{"compound": "Ca2BiSbSe4F2", "space_group": "Imma", "method": "SevenNet-l3i5+D3(BJ) (machine-learned potential)", "ΔEf [eV atom⁻¹]": -1.75}
{"compound": "(10-10) Mg2Ga surface", "space_group": "P-62m", "system": "20.1 Å thick film", "method": "HSE", "E_vac − EF [eV]": 3.87}
{"compound": "BaW2O6", "space_group": "C2/m", "system": "substitutional Cs impurity at the Ba site, on 1 of 4 sublattice sites", "method": "r²SCAN", "lattice constant a [angstrom]": 5.315, "unit-cell parameter b [angstrom]": 8.958, "c-axis length [angstrom]": 5.895, "average nearest-neighbor distance at the 6-coordinate dopant site [angstrom]": 2.809, "relative change in mean atomic volume [%]": 2.961}
{"compound": "MnPt2Se6", "system": "nanosheet", "method": "HSE", "calculated maximum gap around the Fermi energy [eV]": 0.815, "calculated highest occupied to lowest unoccupied eigenvalue gap [eV]": 0.815, "maximum local spin moment [μ_B]": 3.745}
{"compound": "Rb3CoH6", "space_group": "Fm-3m", "system": "neutral interstitial Rb, supercell size: 40 atoms", "method": "HSE", "calculated maximum gap around the Fermi energy [eV]": 3.742, "calculated highest occupied to lowest unoccupied eigenvalue gap [eV]": 0.000}
{"compound": "MoSi2-type Ti2Pd", "space_group": "I4/mmm", "system": "W substituting for Pd, 20% W", "method": "r²SCAN", "DOS within ~0.4 eV of EF [states/eV per atom]": 0.874}
{"compound": "ilmenite CdSnO3", "system": "substitutional In impurity at the Cd site, on 1 of 8 sublattice sites", "method": "HSE", "remark": "doubtful: it includes the strain energy of another functional's geometry", "substitution energy [eV]": 0.07}
{"compound": "(0 1 0) Hf2NiSi2 surface", "space_group": "C2/m", "system": "7.7 Å thick film", "method": "r²SCAN", "E_surf [J m⁻²]": 2.53}